[GGA-PBEsol] (110) ordered Ga0.5Al0.5N surface in #123, 18.6 Å film: IP = 4.4 eV
[HSE] Bi2SbAsS3Te3, ultrathin sheet: calculated bandgap = 1.2 eV
[GGA-PBEsol] GaAlO3 in #148: V/N = 9 Å^3/atom
[PBE+D3(BJ)] ordered WS1.5Se0.5 in #160, fluorine dopant on a sulfur site (FS) (site 1 of 3), 1 in 12 (remark: doubtful): total spin moment per cell = 0.129 μ_B, maximum site-projected spin moment = 0.029 μ_B
[PET-OMAD-S+D3(BJ) (machine-learned potential)] Mg3I5Cl in #157: B_0 = 21 GPa
[GGA-PBEsol] half-Heusler HfPtGe in F-43m: lowest ω_opt(Γ) (< 0 if imaginary) = 172.1 cm-1, ε_∞ (isotropic average) = 16.91, n_avg (long-wavelength limit, mean over directions) = 4.112, double refraction (n_e − n_o) = 0.000
[GGA-PBE] HfTi3Si4 in Pmmm: N(E) within ~0.4 eV of E_F = 0.590 states/eV per atom
[DFT-LDA] Sn2Si3C4Ge in #156, neutral carbon vacancy defect (VC) (next to 3 Si and 1 Sn), 40-atom cell, from the pure elements (remark: doubtful: it includes the strain energy of another functional's geometry): formation energy = 1.1 eV
[HSE03] Zr2GeSiO8 in I-4, neutral Ge-on-Zr antisite (site 2 of 2), 24-atom cell (remark: doubtful): calculated largest spacing between adjacent energy levels near the Fermi level = 2.722 eV
[DFT-LDA] PtTe2 (platinum ditelluride) in #164, (10-10) face, 10.5 Å film: N(E) within ~0.2 eV of E_F = 0.350 states/eV per atom
[MACE-MPA-0 (machine-learned potential)] Ir2RhAl3 in #164: transverse sound velocity v_t of the polycrystalline aggregate = 3.047 km s⁻¹, Θ_D (elastic) = 424.8 K
[PBE0] Rb4Pd3Ni3S8 in C2: calculated largest spacing between adjacent energy levels near the Fermi level = 2.944 eV, calculated energy separation between the highest filled and lowest empty states = 2.944 eV
[GGA-PBE] beta-gallium monosulfide in #194, ultrathin sheet, 2 layers: electron affinity χ = 3.9 eV
[GGA-PBE] (11-20) LaAgCu surface in #187, 11.5 Å film: surface energy per unit area = 1.0 J/m²
[HSE06@PBE] 3R-MoS2 in R3m, sheet, 3 layers: calculated bandgap = 1.5 eV
[r²SCAN] HfGeSi2O8 in C222 (remark: doubtful): hole effective mass (harmonic mean over directions) = 2.745 mₑ
[LAK] LiFe6Si2Ge2 in R3m: N(E) within ~0.4 eV of E_F = 0.367 states/eV per atom, spin polarization around the Fermi energy = -13.86 %, maximum site-projected spin moment = 2.528 μ_B
[GGA-PBEsol] HfAl2Ru3 in #164: density ρ = 10.36 g cm⁻³, average nearest-neighbor distance ⟨d_NN⟩ = 2.598 angstrom, cell length a = 4.339 angstrom, lattice parameter c = 5.267 angstrom, average distance from Hf to its 8 nearest neighbors = 2.670 angstrom, average distance from Al to its 8 nearest neighbors = 2.640 angstrom
[GGA-PBEsol] Sc2PtZn, film with its surfaces parallel to the (110) planes, about 9 Å thick: N(E) within ~0.2 eV of E_F = 0.771 states/eV per atom
[revPBE] Ge5C3 in #215: B_0 = 116 GPa
[PBE+D3(BJ)] Ta3VSe8 in #12: formation energy per atom = -0.8 eV/atom
[DFT-LDA] Hf3SSe4Te in #156, bromine dopant on a tellurium site (BrTe), 1 in 4 (remark: doubtful): N(E) within ~0.4 eV of E_F = 0.180 states/eV per atom
[GGA-PBEsol] (001) Co2Cu surface in #10, 6.1 Å film: average nearest-neighbor distance ⟨d_NN⟩ = 2.400 angstrom, slab thickness between the outermost nuclei = 4.115 angstrom, separation of the closest pair of atoms = 2.365 angstrom
[PBE+D3(BJ)] (010) orthorhombic zinc silicon nitride surface, 9.4 Å film: calculated direct gap E_g,dir = 2.731 eV